thoreaulite (SnTa2O6) was studied in DD-r2SCANH with spin-orbit coupling, where its excess of the smallest direct bandgap over the fundamental bandgap at the DD-r2SCANH level equals 0.02 eV.

Within DD-r2SCANH with spin-orbit coupling, Y3GaS6 (Cmc21) is found to have an excess of the smallest direct bandgap over the fundamental bandgap at the DD-r2SCANH level of 0.03 eV.

Within DD-r2SCANH with spin-orbit coupling, Ge2 K1 O6 Sc1 (C2/c, no. 15) is found to have an excess of the smallest direct bandgap over the fundamental bandgap at the DD-r2SCANH level of 0.08 eV.

Within DD-r2SCANH, Dy1 K1 Te2 (R-3m, no. 166) (remark: 4f levels left out) is found to have an excess of the smallest direct bandgap over the fundamental bandgap at the DD-r2SCANH level of 1.05 eV.

In3AsSe6 (P-1) was studied in DD-r2SCANH with spin-orbit coupling, where its excess of the smallest direct bandgap over the fundamental bandgap at the DD-r2SCANH level equals 0.51 eV.

As2 S2 Se1 (P21/c, no. 14) was studied in DD-r2SCANH with spin-orbit coupling, where its excess of the smallest direct bandgap over the fundamental bandgap at the DD-r2SCANH level equals 0.15 eV.

Within DD-r2SCANH with spin-orbit coupling, B1 La1 N2 (P-1, no. 2) is found to have an excess of the smallest direct bandgap over the fundamental bandgap at the DD-r2SCANH level of 0.18 eV.

MgGa2GeN4 (I-42m) was studied in DD-r2SCANH with spin-orbit coupling, where its excess of the smallest direct bandgap over the fundamental bandgap at the DD-r2SCANH level equals 0.00 eV.

2H-molybdenum diselenide was studied in DD-r2SCANH with spin-orbit coupling, where its excess of the smallest direct bandgap over the fundamental bandgap at the DD-r2SCANH level equals 0.40 eV.